Computed values

- rhombohedral Sn2FeLiO6 [R3]: HSE (remark: not the ground state) frequency of the lowest Γ-point optical mode (negative values denote imaginary frequencies) 149.5 1/cm